DFT results

* MnCo2Se6 (C2/m), sheet, 2 layers: MS-B86bl net moment 0.30 μB/atom